{"compound": "adsorbed CHCHCH on Al/Ir-terminated IrAl(110)", "method": "rev-vdW-DF2", "net Bader charge on the adsorbate [e]": -0.37, "work function change on adsorption (one adsorbate per 1.02 nm²) [eV]": -0.40, "highest harmonic wavenumber of the adsorbate [cm-1]": 3020}
{"compound": "MgCp2 adsorbed on Ge(100)-(2×1), with one Cl on each dimer atom", "system": "coverage 0.78 per nm², intact", "method": "r2SCAN+rVV10", "remark": "at best metastable, as a reacted form is lower in r2SCAN+rVV10", "net Bader charge on the adsorbate [e]": 0.04, "vacuum level shift on adsorption [eV]": -0.16}
{"compound": "cyclo[CH(O)CH₂CH₂CHCHCH₂CH₂CH]* on Rh(211)", "method": "rev-vdW-DF2", "net Bader charge on the adsorbate [e]": -0.54, "work function change on adsorption (one adsorbate per 1.07 nm²) [eV]": -0.83, "highest harmonic wavenumber of the adsorbate [cm-1]": 2997}
{"compound": "atomic H adsorbed on bare β-Ga2O3(010)", "system": "coverage 0.73 per nm²", "method": "r2SCAN+rVV10", "remark": "a self-trapped state could be lower; the gap nearly closes, so it's sensitive to the cell and method; the surface is metastable, as it has a lower form", "net Bader charge on the adsorbate [e]": 0.63, "vacuum level shift on adsorption [eV]": -0.44, "magnitude of the adsorbate's Hirshfeld spin moment [μB]": 0.00}
{"compound": "CC(O)O adsorbed on Ru(0001)", "method": "rev-vdW-DF2", "net Bader charge on the adsorbate [e]": -1.01, "work function change on adsorption (one adsorbate per 1.02 nm²) [eV]": 0.92, "highest harmonic wavenumber of the adsorbate [cm-1]": 1714}
{"compound": "N₂O adsorbate on an unpassivated Si₀.₅Ge₀.₅(100) substrate, p(2×2) buckled-dimer reconstruction", "system": "coverage 0.82 per nm², intact", "method": "r2SCAN+rVV10", "remark": "one random arrangement of the alloy; at best metastable, as a reacted form is lower in r2SCAN+rVV10", "net Bader charge on the adsorbate [e]": -0.20, "vacuum level shift on adsorption [eV]": -0.41}
{"compound": "SiN(ads) on Al₃Ti(110) with Al termination", "method": "rev-vdW-DF2", "net Bader charge on the adsorbate [e]": -2.29, "work function change on adsorption (one adsorbate per 1.4 nm²) [eV]": 0.11, "highest harmonic wavenumber of the adsorbate [cm-1]": 723}
{"compound": "AsH3 adsorbed on bare TiN(100)", "system": "coverage 0.86 per nm², intact", "method": "r2SCAN+rVV10", "remark": "the program warned about an electronic state", "net Bader charge on the adsorbate [e]": 0.00, "work function change on adsorption [eV]": -0.22}